Calculated properties

Formula & Space group & System & Method & Result & expt. \\
\hline
LiBiCr$_{2}$O$_{6}$ & #35 & - & PBE+U & total magnetic moment per atom 0.4 μ_B/atom & - \\
CaSO4 & F-43m & - & GGA-PBE & ε(0) 3 & CaSO4 (anhydrite, Cmcm): static permittivity 6.35 (at GHz frequency) \\
InGaS$_{2}$ & - & two-dimensional structure, in the InGaSe$_{2}$ lattice & GGA-PBE & average nearest-neighbor distance 2.509 angstrom; distance between the outermost atomic planes 4.764 angstrom; ⟨d$_{NN}$⟩ (S site, 3-fold coordination) 2.509 angstrom & - \\
ScGaAl$_{2}$P$_{4}$ & #123 & - & r²SCAN & N(E) within ~0.2 eV of E$_{F}$ 0.249 states/eV per atom & - \\